Computed values

1. TiVGe (P4/nmm), (100) surface, 10.6 Å film: DFT (LDA) (remark: doubtful: it includes the strain energy of another functional's geometry) surface energy 2.78 J/m2
2. orthorhombic Ge2Hf2NbTa (No. 71), (100) slab, 3.8 Å thin film: DFT-r2SCAN density of states within about 0.2 eV of the Fermi level 1.331 states/eV per atom
3. tetragonal ordered Sc2Ga2.5Al0.5 (No. 83), neutral Al_Ga (9-fold site), 30-site supercell, all Δμ = 0 relative to the elemental phases: DFT-PBEsol defect formation energy 0.50 eV
4. rhombohedral Ag3NaSSe3Zr (No. 160): MACE-MPA-0 (machine-learned potential) shear modulus (Hill average) 10.02 GPa, Young's modulus (Hill average) 27.09 GPa, highest zone-centre vibration of the computed cell 339.9 cm⁻¹, energy of mixing from NaAg3ZrSe4 and NaAg3ZrS4 in the P-43m structure -1.607 meV/atom, Poisson's ratio (Hill average) 0.351, longitudinal speed of sound in a polycrystal 3.056 km/s
5. monoclinic In2Ni4Sb2TiZr3 (No. 5): HSEsol theoretical band gap 0.56 eV
6. orthorhombic lithium permanganate (No. 63), Na_Li, substitution level 1/8: DFT-HSE06 theoretical widest gap near the Fermi level 2.904 eV, theoretical gap between filled and empty levels 2.904 eV
7. cubic Ga7Hf (No. 225), Pb_Ga (next to 12 Ga), substitution level 1/28: DFT-PBEsol substitution energy 0.75 eV
8. monoclinic Pt2Te3 (No. 12), Ge_Pt (next to 3 Pt and 3 Te), substitution level 1/12: DFT-r2SCAN density of states within about 0.4 eV of the Fermi level 0.350 states/eV per atom